Calculated properties

## MnPtCu₂ (No. 139)
PET-OMat-S (machine-learned potential) results
frequency of the lowest Γ-point optical mode (negative values denote imaginary frequencies): 137.9 cm⁻¹

## SrIrGe3 (I4mm), (100) surface, 6.7 Å film
hybrid DFT (HSE06) results
work function Φ: 3.86 eV

## NaCuZrS₃ (No. 63), Co at the Cu position (Co(Cu)), site fraction 1/6
M11 results
total spin magnetic moment of the cell: 2 Bohr magnetons
largest atomic spin magnetic moment: 2.022 Bohr magnetons

## In₄GaAsSb₄ (No. 160), neutral As self-interstitial (Asᵢ), simulation box of 30 atoms
HISS results
remark: doubtful: a missing or small moment may come from starting with too little spin, or none
density of states within about 0.4 eV of the Fermi energy: 0.091 states/eV per atom

## Sc₆Zr₃SO₂ (No. 12)
DFT-PBEsol results
heat of formation: -1.28 eV per atom

## Ba2PdSe (R-3m), (11-20) surface, 6.8 Å film
DFT-PBEsol results
surface energy: 0.66 J/m²

## BaPbF₆ (No. 166), neutral H interstitial (Hᵢ), simulation box of 24 atoms
hybrid DFT (HSE06) results
largest displacement magnitude among host-lattice atoms: 0.570 Å

## Ti₁₃Mo₁₃Si₂C₂₄ (No. 1), dopant pair: middle
hybrid DFT (HSE06) results
remark: doubtful: it includes the strain energy of another functional's geometry
pair interaction energy (negative = attractive): -0.525 eV